First-principles data

Task: estimate the r2SCAN meta-GGA result for MgCu8 (301) [I4/mmm] (slab: large).
Answer: adsorption energy of H by r2SCAN -0.39 eV, adsorption energy of S by r2SCAN -1.63 eV and adsorption energy of H less that of S by r2SCAN 1.23 eV